When SrHgSn₂ (space group Cmcm, orthorhombic) is calculated with DFT-r2SCAN, the DOS within ~0.2 eV of E_F is 0.306 states/eV per atom. We ran rev-vdW-DF2 on MoTlOCl₄ (space group C2, monoclinic) (+1% [001] uniaxial strain) and found that its largest local magnetic moment (spin contribution) is 0.771 Bohr magnetons, its strain energy is 0.147 meV/atom and its stress along the uniaxial loading direction (positive for tension) is 0.295 GPa. When AlInSi2S6 (space group P312) is calculated with mBJ, the hole eff. mass (directional harmonic avg.) is 2.501 m_0. We ran DFT-PBEsol on SrCu₂O₃ (space group Pmmn, orthorhombic) and found that its ΔH_f is -1.39 eV/atom. We ran SevenNet-0 (machine-learned potential) on Y₂Ni₄AlGe₃ (space group P4̄m2, tetragonal) and found that its ΔH_f is -0.74 eV/atom. In experiments on unstrained CdS (P63mc), a = 4.137, c = 6.716 Å (300 K) and the density is 4824 kg/m³. When hexagonal cadmium sulphide (+0.5% [11̄00] uniaxial strain) is calculated with DFT-HSE06, the a is 4.186 angstrom, the cell length c is 6.771 angstrom, the D_calc is 4.687 g/cm³, the nearest-neighbor distance averaged over all atoms is 2.550 angstrom, the shortest bond length from S to its first coordination sphere is 2.550 angstrom and the longest S–neighbour distance in the first coordination sphere is 2.556 angstrom. As measured, CdSe (P63mc) has a formation enthalpy of -136 kJ/mol. We ran rev-vdW-DF2 on rock-salt cadmium selenide and found that its ΔH_f is -0.49 eV/atom. We ran PET-OMAD-S (machine-learned potential) on Cu₆Ga₂BiSb (space group P6̄m2, hexagonal) and found that its wavenumber of the lowest-lying optical phonon at the Brillouin zone centre (negative if imaginary) is -51.61 cm-1. When CrTa₄NbGe₆ (space group P2/m, monoclinic) is calculated with PET-OMat-S (machine-learned potential) (remark: without LO-TO splitting), the highest-frequency Γ mode without LO–TO splitting is 260 cm-1. When GaAl₅As₄Sb₂ (space group P3m1, trigonal) (+1.8% shear deformation between [0001] and [11̄00]) is calculated with DFT-HSE06, the nearest-neighbor distance averaged over all atoms is 2.502 angstrom, the shortest bond length from Sb to its first coordination sphere is 2.584 angstrom and the longest Sb–neighbour distance in the first coordination sphere is 2.665 angstrom. When unstrained AgGaSe2 (I-42d) is measured, the band gap is 1.8 eV. We ran WC on chalcopyrite AGSe (space group I4̄2d, tetragonal) (+3.38% shear deformation between [001] and [110]) and found that its calculated band gap is 0.39 eV. We ran DFT-PBEsol on bct indium (+1% [001] uniaxial strain) and found that its DOS within ~0.2 eV of E_F is 0.408 states/eV per atom and its ⟨v_F⟩ is 15.91 10⁵ m/s.